Simulation summary

When ordered Sc0.6In0.4N (space group I4/mmm, no. 139) (+3% (001) biaxial strain, out-of-plane dimension fixed) is calculated with PBEsol, the average distance from each atom to its closest neighbor is 2.258 Å, the minimum first-shell distance around N is 2.188 Å and the d_max from N to its first coordination shell is 2.337 Å.